First-principles data

r2SCAN run on TiTa2Mo [P4/mmm] finished: reflectance (450 nm) = 50 %, reflectance (550 nm) = 49 %, reflectance (633 nm) = 56 %, reflectance (650 nm) = 56 %
r2SCAN run on Y3Mg3Ir2Pd [#189] finished: reflectance (450 nm) = 56 %, reflectance (550 nm) = 55 %, reflectance (633 nm) = 60 %, reflectance (650 nm) = 60 %
r2SCAN run on TiGaAl2 [#139] finished: reflectance (450 nm) = 53 %, reflectance (550 nm) = 56 %, reflectance (633 nm) = 50 %, reflectance (650 nm) = 49 %
r2SCAN run on Pr2Pt3Si5 [#72] finished: reflectance (450 nm) = 47 %, reflectance (550 nm) = 46 %, reflectance (633 nm) = 50 %, reflectance (650 nm) = 50 %
r2SCAN run on FeCu3 [#166] finished: reflectance (450 nm) = 55 %, reflectance (550 nm) = 58 %, reflectance (633 nm) = 64 %, reflectance (650 nm) = 66 %
r2SCAN run on HfTiPd [#107] finished: reflectance (450 nm) = 57 %, reflectance (550 nm) = 61 %, reflectance (633 nm) = 61 %, reflectance (650 nm) = 63 %
r2SCAN run on Ba3Mg8Ag3 [#71] finished: reflectance (450 nm) = 60 %, reflectance (550 nm) = 69 %, reflectance (633 nm) = 73 %, reflectance (650 nm) = 74 %
r2SCAN run on Sc6C2Bi3 [#139] finished: reflectance (450 nm) = 44 %, reflectance (550 nm) = 41 %, reflectance (633 nm) = 40 %, reflectance (650 nm) = 40 %
r2SCAN run on Ta4Nb3Fe [#123] finished: reflectance (450 nm) = 51 %, reflectance (550 nm) = 55 %, reflectance (633 nm) = 61 %, reflectance (650 nm) = 62 %
r2SCAN run on MnNi3 [#59] finished: reflectance (450 nm) = 56 %, reflectance (550 nm) = 57 %, reflectance (633 nm) = 61 %, reflectance (650 nm) = 61 %
r2SCAN run on Zr2Ni2Cu2InAl [P-4m2] finished: reflectance (450 nm) = 45 %, reflectance (550 nm) = 40 %, reflectance (633 nm) = 45 %, reflectance (650 nm) = 46 %
r2SCAN run on Ta5W4Mn [#123] finished: reflectance (450 nm) = 50 %, reflectance (550 nm) = 51 %, reflectance (633 nm) = 53 %, reflectance (650 nm) = 54 %
r2SCAN run on Ca2ScIr4Ge3 [#115] finished: reflectance (450 nm) = 47 %, reflectance (550 nm) = 47 %, reflectance (633 nm) = 47 %, reflectance (650 nm) = 46 %
r2SCAN run on Ba5Ge4 [#12] finished: reflectance (450 nm) = 42 %, reflectance (550 nm) = 42 %, reflectance (633 nm) = 44 %, reflectance (650 nm) = 45 %
r2SCAN run on Ba2RhPd3Ge4 [#115] finished: reflectance (450 nm) = 41 %, reflectance (550 nm) = 55 %, reflectance (633 nm) = 61 %, reflectance (650 nm) = 62 %
r2SCAN run on AcZrAsO2 [#63] finished: reflectance (450 nm) = 25 %, reflectance (550 nm) = 25 %, reflectance (633 nm) = 25 %, reflectance (650 nm) = 26 %
r2SCAN run on Y2Pd5Cu5 [#47] finished: reflectance (450 nm) = 61 %, reflectance (550 nm) = 63 %, reflectance (633 nm) = 64 %, reflectance (650 nm) = 64 %
r2SCAN run on La2Pd6Ge3 [#189] finished: reflectance (450 nm) = 50 %, reflectance (550 nm) = 53 %, reflectance (633 nm) = 53 %, reflectance (650 nm) = 54 %
r2SCAN run on La12AgAl3 [P4/mmm] finished: reflectance (450 nm) = 68 %, reflectance (550 nm) = 72 %, reflectance (633 nm) = 70 %, reflectance (650 nm) = 70 %
r2SCAN+rVV10 run on Pd2RhTe6 [#12] finished: reflectance (450 nm) = 56 %, reflectance (550 nm) = 57 %, reflectance (633 nm) = 59 %, reflectance (650 nm) = 60 %
r2SCAN run on YMgGaGe2 [#156] finished: reflectance (450 nm) = 54 %, reflectance (550 nm) = 47 %, reflectance (633 nm) = 49 %, reflectance (650 nm) = 50 %
r2SCAN run on Zr4Bi2AsP [#164] finished: reflectance (450 nm) = 50 %, reflectance (550 nm) = 47 %, reflectance (633 nm) = 47 %, reflectance (650 nm) = 47 %
r2SCAN run on Hf2Pt3Ag [#99] finished: reflectance (450 nm) = 43 %, reflectance (550 nm) = 39 %, reflectance (633 nm) = 33 %, reflectance (650 nm) = 32 %
r2SCAN run on Mg2In2Sn [C2/c] finished: reflectance (450 nm) = 72 %, reflectance (550 nm) = 75 %, reflectance (633 nm) = 80 %, reflectance (650 nm) = 81 %